N2 substituting for Se in freestanding monolayer 2H-WSe2 by hybrid DFT (HSE06) (remark: the same atoms are lower as another defect; not checked against measurements) → formation energy when neutral (from N2 gas and solid Se) 3.59 eV
Cr_W point defect in suspended monolayer 2H-WS2 by r²SCAN+rVV10 (remark: not checked against measurements) → formation energy when neutral (from bcc Cr and bcc W) 0.88 eV
substitutional defect N_Si in an unsupported MoSi2N4 sheet one monolayer thick by hybrid DFT (HSE06) (remark: not checked against measurements) → formation energy when neutral (from N2 gas and diamond-structure Si) 9.65 eV
single Cl adatom on a freestanding 1T-ZrS2 monolayer by rev-vdW-DF2 (remark: a carrier spreads over the cell; its spin or shape changed in this method; not checked against measurements) → formation energy when neutral (from Cl2 gas) 0.19 eV
In on S's site in free-standing monolayer 2H-MoS2 by rev-vdW-DF2 (remark: not checked against measurements) → formation energy when neutral (from solid In and α-S) 2.81 eV
isolated hydrogen adatom on an unsupported 2H-MoSe2 monolayer by r²SCAN+rVV10 (remark: the same atoms are lower as another defect; not checked against measurements) → formation energy when neutral (from H2 gas) 1.73 eV
substitutional defect Bi_Ga in an unsupported GaSe sheet one monolayer thick by hybrid DFT (HSE06) (remark: not checked against measurements) → formation energy when neutral (from solid Bi and solid Ga) 2.32 eV
interstitial C inside the layer in free-standing monolayer 1T-HfS2 by r²SCAN+rVV10 (remark: the same atoms are lower as another defect; not checked against measurements) → formation energy when neutral (from graphite) 4.19 eV
P on As's site in free-standing monolayer arsenene (buckled honeycomb) by r²SCAN+rVV10 (remark: not checked against measurements) → formation energy when neutral (from black P and solid As) 0.11 eV, formation energy when neutral (with As from the monolayer itself and the rest from the elements) 0.20 eV
Ir on Pt's site beside a vacancy of Se in free-standing monolayer 1T-PtSe2 by hybrid DFT (HSE06) (remark: depends on the cell's size; a hybrid suits the metal reservoir poorly; not checked against measurements) → formation energy when neutral (from fcc Ir, fcc Pt and solid Se) 2.51 eV
sulfur interstitial embedded in the layer of an unsupported 1T-PtS2 monolayer by hybrid DFT (HSE06) (remark: depends on the cell's size; the same atoms are lower as another defect; a hybrid suits the metal reservoir poorly; not checked against measurements) → formation energy when neutral (from α-S) 3.98 eV, formation energy when neutral (Pt-rich) 4.70 eV, formation energy when neutral (S-rich) 3.98 eV
an adatom of Sb on free-standing monolayer 1T-ZrSe2 by r²SCAN+rVV10 (remark: not checked against measurements) → formation energy when neutral (from solid Sb) 1.91 eV
O2 on Se's site in free-standing monolayer 1T-SnSe2 by r²SCAN+rVV10 (remark: not checked against measurements) → formation energy when neutral (from O2 gas and solid Se) -2.45 eV
V_N–In_B pair in isolated 1L h-BN by rev-vdW-DF2 (remark: depends on the cell's size; a lower bound, as the guest's own compounds aren't counted; not checked against measurements) → formation energy when neutral (B-rich, with In from solid In) 6.87 eV, formation energy when neutral (N-rich, with In from solid In) 6.87 eV
In on Sn's site in free-standing monolayer SnO by hybrid DFT (HSE06) (remark: a lower bound, as the guest's own compounds aren't counted; not checked against measurements) → formation energy when neutral (Sn-rich, with In from solid In) 0.74 eV, formation energy when neutral (O-rich, with In from solid In) -1.61 eV
extra Se atom on the surface of free-standing pentagonal monolayer PdSe2 by r²SCAN+rVV10 (remark: depends on the cell's size; not checked against measurements) → formation energy when neutral (from solid Se) 0.70 eV, formation energy when neutral (Se-rich) 0.70 eV, formation energy when neutral (Pd-rich) 0.96 eV